LDA predicts that a free-standing 2D crystal of monoclinic ordered Sn₀.₅Ge₀.₅Bi₂Te₄ (C2/m, no. 12) (1 layer) has an ionization energy of 4.96 eV.